Simulation summary

HfSi2 in Cmcm, orthorhombic, freestanding 0.83-nm-thick (110)-oriented thin film, 14 atomic planes thick, silicon outermost on each side, initially 0.38 Å from the silicon plane beneath by r2SCAN meta-GGA (remark: not checked against measurements) -> formation energy per atom relative to the bulk compound at 0 K (chemical potential of excess atoms taken from silicon in the diamond structure) 0.423 eV per atom, surface energy per nominal area at 0 K (excess atoms referenced to diamond-cubic Si) 1.74 J/m^2
MgO, B(Mg)-Ti(Mg), charge state +2, total spin 1/2, approximate point group C1 by PBEsol on HSE06 geometries -> total spin population on the B atoms 0.00 electrons, total spin population on the Mg atoms 0.02 electrons, total spin population on the O atoms 0.12 electrons, total spin population on the Ti atoms 0.85 electrons
GaN, Li(Ga)-Sc(Ga), total magnetization (μB): 1 for q = -1, 0 for q = -2 by r2SCAN meta-GGA (remark: such values missed their lab check) -> effective phonon energy at charge -1, -1/-2 configuration coordinate 29 meV, energy released on relaxing charge state -2 from the equilibrium geometry of charge state -1 to its own 0.49 eV, electron–phonon coupling strength (Huang–Rhys factor) in charge state -2, from the geometry of charge state -1 9.5, effective phonon energy at charge -2, -1/-2 configuration coordinate 43 meV, emission bandwidth at 0 K for electron capture by a center of charge -1 0.42 eV
HfC in Fm-3m, cubic, vacancy-mediated migration of Ir, on the C sublattice, in a pair with one C vacancy by r2SCAN meta-GGA -> Q_Bader(Ir), lowest-energy state -1.74 e, μ(Ir) in the lowest-energy state 0 μ_B, relaxation volume in the lowest-energy state 17.3 Å3, nearest iridium-hafnium separation in the lowest-energy state 2.45 Å